Within HSE06, an O vacancy near the interface of monoclinic ZrO2(001) on amorphous SiO2 (5.9 Å from interface 1 on the m-ZrO2 side, 3-fold Zr-coordinated site) (remark: one site in one model; this method missed its lab check) is found to have a VBM-referenced vertical level of monoclinic ZrO2, charge +1 to 0 of 4.96 eV, an E(q = 0, geometry of q = +1) − E(q = 0, relaxed geometry) of 0.90 eV, a VBM-referenced vertical level of monoclinic ZrO2, charge 0 to +1 of 3.04 eV, an E(q = +1, geometry of q = 0) − E(q = +1, relaxed geometry) of 1.02 eV and a ΔQ (+1/0) of 2.9 amu^½ Å.